DFT results

With r2SCAN with HSE06's shift, we obtain for Si0.303B0.169N0.528:H glass (11 at.% H, density 1.827 g/cm³) (remark: a learned potential made the glass; this method failed a lab check: refractive index) a refractive index n at λ = 633 nm of 1.773.

Calculations on Ga-Ge-Al-O glass (cation ratio Ga:Ge:Al = 56:30:14) with r2SCAN with HSE06's shift (remark: a learned potential made the glass) yield a refractive index n at λ = 633 nm of 1.826.

With r²SCAN, we obtain for Si-La-O glass (cation ratio Si:La = 56:44) (remark: a learned potential made the glass) a formation energy per atom of -3.289 eV/atom.

Calculations on SiB2C2.333N1.333 glass (density 2.586 g/cm³) with r2SCAN+rVV10 (remark: a learned potential made the glass) yield a Young's modulus of 261 GPa, an average coordination number Z of 3.50, a mean bond distance of 1.644 Å, a formation energy per atom of -0.124 eV/atom and a hydrostatic pressure of 0.18 GPa.

With a learned potential, we obtain for Al-Si-Y-Ta-O glass (cation ratio Al:Si:Y:Ta = 50:18:18:14) a ρ of 4.156 g cm⁻³, a number density n of 78.04 atoms/nm³ and an average coordination number of the cations of 4.931.

With r²SCAN, we obtain for Si-B-Li-Al-O glass (cation ratio Si:B:Li:Al = 50:22:18:10) (remark: a learned potential made the glass) a static k value of 4.65.

Calculations on amorphous Mg55Al35Ta10 oxide with r²SCAN (remark: a learned potential made the glass) yield a formation energy per atom of -2.958 eV/atom.

Calculations on amorphous W53B37N5Ta5 with r²SCAN (remark: a learned potential made the glass) yield a ρ of 15.26 g cm⁻³, an average coordination number Z of 10.8, a mean bond distance of 2.564 Å and a formation energy per atom of -0.0135 eV/atom.

With a learned potential, we obtain for gallium-germanium-sulfur glass (15 at.% Ga, 35 at.% Ge and 50 at.% S) a ρ of 3.591 g cm⁻³, a number density n of 41.66 atoms/nm³ and a MCN of 3.10.

Calculations on germanium-tellurium-selenium glass (17 at.% Ge, 63 at.% Te and 20 at.% Se) with r2SCAN+rVV10 (remark: a learned potential made the glass) yield a ρ of 5.200 g cm⁻³, a Young's modulus of 18.3 GPa, an average coordination number Z of 2.42, a mean bond distance of 2.634 Å and a formation energy per atom of 0.0157 eV/atom.

With r²SCAN, we obtain for Al-doped SiO2 glass (22 cation % Al) (remark: a learned potential made the glass) a formation energy per atom of -2.925 eV/atom.

With r²SCAN, we obtain for In-Ge-Hf-Sn-O glass (cation ratio In:Ge:Hf:Sn = 59:21:14:6) (remark: a learned potential made the glass) a static k value of 15.0.